DFT results

Compound & Symmetry & Functional & Electron DOS effective mass [m_0] & N$_c$ at 300 K [per cm³] & CB1–CB2 separation [eV] & m$_h$* [m_0] & Valence band DOS mass [m_0] & 300 K effective density of valence-band states N$_V$ [per cm³] \\
\hline
CdSeF$_6$ & R$\bar{3}$ & DFT-r2SCAN & 2.5 & 9.7e+19 & 1.19 & 1.9 & 4.9 & 2.7e+20 \\